DFT results

r2SCAN+rVV10 with HSE06 band edges run on dehydroxylated pyrophyllite (Al2Si4O11) (space group P-1), O vacancy, site 1a at 0 0 0 finished: N_unpaired (q = +2) = 0.00, N_unpaired (q = +1) = 1, N_unpaired (q = 0) = 0.00, N_unpaired (q = -1) = 1
r2SCAN+rVV10 with HSE06 band edges run on C12H10MgO5S (space group C2/c), Mg vacancy (remark: further charges may be stable) finished: N_unpaired (q = 0) = 2, N_unpaired (q = -1) = 1, N_unpaired (q = -2) = 0.00
r2SCAN with HSE06 band edges run on GaAlN2 (space group P3m1), O on N's site, site 1b at 1/3 2/3 0.87 (remark: further charges may be stable) finished: N_unpaired (q = +1) = 0.00, N_unpaired (q = 0) = 1
r2SCAN with HSE06 band edges run on AlTaO4 (space group C2/m), Si on Al's site (remark: further charges may be stable) finished: N_unpaired (q = +1) = 0.00, N_unpaired (q = 0) = 1
r2SCAN with HSE06 band edges run on CaSiN2 (space group Pbca), missing silicon atom (v_Si), Wyckoff 8c, x = 0.18, y = 0.23, z = 0.44 finished: N_unpaired (q = +4) = 0.00, N_unpaired (q = +3) = 1, N_unpaired (q = +2) = 0.00, N_unpaired (q = -3) = 1, N_unpaired (q = -4) = 0.00
r2SCAN with HSE06 band edges run on ordered In0.125Ga0.875N (space group Cm), missing gallium atom (v_Ga), on the 2a site, fractional coordinates 0.09, 0, 0.67 (remark: further charges may be stable) finished: N_unpaired (q = +3) = 0.00, N_unpaired (q = +1) = 0.00, N_unpaired (q = -1) = 2, N_unpaired (q = -2) = 1, N_unpaired (q = -3) = 0.00
r2SCAN with HSE06 band edges run on Ca6SnO8 (space group Fm-3m), O vacancy, site 24e at 0.22 0 0 (remark: further charges may be stable) finished: N_unpaired (q = +2) = 0.00, N_unpaired (q = +1) = 1, N_unpaired (q = 0) = 0.00
r2SCAN with HSE06 band edges run on diopside (CaMgSi2O6) (space group C2/c), missing silicon atom (v_Si) finished: N_unpaired (q = -4) = 0.00
r2SCAN with HSE06 band edges run on CsLiCN2 (space group P2/c), missing lithium atom (v_Li) (remark: further charges may be stable) finished: N_unpaired (q = 0) = 1, N_unpaired (q = -1) = 0.00
r2SCAN with HSE06 band edges run on orthorhombic LaGaO3 (space group Pnma), interstitial La (remark: further charges may be stable) finished: N_unpaired (q = +3) = 0.00, N_unpaired (q = +2) = 1, N_unpaired (q = 0) = 1, N_unpaired (q = -1) = 0.00
r2SCAN with HSE06 band edges run on SrMgF4 (space group Cmc2_1), magnesium-site lithium (Li_Mg) (remark: further charges may be stable) finished: N_unpaired (q = 0) = 1, N_unpaired (q = -1) = 0.00
r2SCAN with HSE06 band edges run on WO3 (space group P21/c), interstitial Ru (remark: further charges may be stable) finished: N_unpaired (q = +4) = 2, N_unpaired (q = +3) = 1, N_unpaired (q = +2) = 0.00
r2SCAN+rVV10 with HSE06 band edges run on ordered Mg0.5Cd0.5Te (space group Pmc2_1), tellurium self-interstitial (Te_i) (remark: further charges may be stable) finished: N_unpaired (q = +2) = 0.00, N_unpaired (q = +1) = 1, N_unpaired (q = 0) = 0.00, N_unpaired (q = -2) = 0.00
r2SCAN with HSE06 band edges run on chalcopyrite MgSiP2, silicon-site aluminum (Al_Si) (remark: further charges may be stable) finished: N_unpaired (q = 0) = 1, N_unpaired (q = -1) = 0.00
r2SCAN with HSE06 band edges run on NaBa3TaO6 (space group R-3c), Na vacancy (remark: further charges may be stable) finished: N_unpaired (q = +1) = 0.00, N_unpaired (q = 0) = 1, N_unpaired (q = -1) = 0.00
r2SCAN with HSE06 band edges run on benitoite-type KMgP3O9, oxygen-site nitrogen (N_O), 6k position, fractional coordinates 0.43, 0.28, 0.25 (remark: further charges may be stable) finished: N_unpaired (q = 0) = 1, N_unpaired (q = -1) = 0.00
r2SCAN+rVV10 with HSE06 band edges run on Ba2OTe (space group P4/nmm), tellurium-site nitrogen (N_Te) finished: N_unpaired (q = +1) = 2, N_unpaired (q = 0) = 1, N_unpaired (q = -1) = 0.00
r2SCAN with HSE06 band edges run on Na8GeAs4 (space group Fd-3m), Na vacancy, site 16c at 0 0 0 (remark: further charges may be stable) finished: N_unpaired (q = +3) = 0.00, N_unpaired (q = 0) = 1, N_unpaired (q = -1) = 0.00
r2SCAN with HSE06 band edges run on Ga2AlN3 (space group Imm2), nitrogen-site carbon (C_N), 4d site at (0, 0.16, 0.76) finished: N_unpaired (q = +1) = 2, N_unpaired (q = 0) = 1, N_unpaired (q = -1) = 0.00
r2SCAN+rVV10 with HSE06 band edges run on AgGaSiSe4 (space group I-4), silver-on-gallium antisite defect (Ag_Ga) (remark: further charges may be stable) finished: N_unpaired (q = -1) = 1, N_unpaired (q = -2) = 0.00
r2SCAN with HSE06 band edges run on AgCd2AlO4 (space group I-42m), N on O's site (remark: further charges may be stable) finished: N_unpaired (q = 0) = 1
r2SCAN with HSE06 band edges run on ZnInAlO4 (space group Cmcm), indium-site magnesium (Mg_In) (remark: further charges may be stable) finished: N_unpaired (q = 0) = 1, N_unpaired (q = -1) = 0.00
r2SCAN with HSE06 band edges run on NaLaGa4S8 (space group Fddd), Na vacancy (remark: further charges may be stable) finished: N_unpaired (q = 0) = 1, N_unpaired (q = -1) = 0.00
r2SCAN with HSE06 band edges run on MgCoBO4 (space group Pnma), magnesium-site lithium (Li_Mg) finished: N_unpaired (q = 0) = 1, N_unpaired (q = -1) = 0.00
r2SCAN with HSE06 band edges run on CsOH·2H2O (space group Pca21), Ca on Cs's site, site 4a at 0.15 0.4 0.39 (remark: further charges may be stable) finished: N_unpaired (q = +1) = 0.00, N_unpaired (q = 0) = 1
r2SCAN with HSE06 band edges run on Ba3W2O9 (space group R-3m), missing oxygen atom (v_O), Wyckoff position 18h (0.16, 0.84, 0.56) (remark: further charges may be stable; By its imaginary polar vibration the perfect crystal would distort at 0 K, and these numbers are for the undistorted form) finished: N_unpaired (q = +2) = 0.00, N_unpaired (q = +1) = 1, N_unpaired (q = 0) = 0.00
r2SCAN with HSE06 band edges run on Rb3PdH5 (space group P4/mbm), missing hydrogen atom (v_H), 2b site (0, 0, 0.5) (remark: further charges may be stable) finished: N_unpaired (q = +1) = 0.00, N_unpaired (q = 0) = 1, N_unpaired (q = -1) = 0.00
r2SCAN with HSE06 band edges run on Ca4NiO6 (space group R-3c), hydrogen at an interstitial site (H_i) finished: N_unpaired (q = +1) = 0.00, N_unpaired (q = 0) = 1
r2SCAN with HSE06 band edges run on Mg2SiO4 (space group Cmc2_1), oxygen self-interstitial (O_i) finished: N_unpaired (q = +2) = 0.00, N_unpaired (q = 0) = 0.00, N_unpaired (q = -1) = 1, N_unpaired (q = -2) = 0.00
r2SCAN with HSE06 band edges run on ordered Ga0.5Al0.5P (space group R3m), missing aluminum atom (v_Al) finished: N_unpaired (q = +3) = 0.00, N_unpaired (q = +1) = 0.00, N_unpaired (q = -1) = 0.00, N_unpaired (q = -2) = 1, N_unpaired (q = -3) = 0.00
r2SCAN with HSE06 band edges run on BaV8O21 (space group P-1), vanadium-site molybdenum (Mo_V), lattice site 2i, frac. coords [0.46, 0.18, 0.08] (remark: further charges may be stable) finished: N_unpaired (q = +1) = 0.00, N_unpaired (q = 0) = 1
r2SCAN+rVV10 with HSE06 band edges run on ordered W0.5Mo0.5S2 (space group P-6m2), sulfur-site fluorine (F_S), 2g site at (0, 0, 0.38) finished: N_unpaired (q = +1) = 0.00, N_unpaired (q = 0) = 1, N_unpaired (q = -1) = 0.00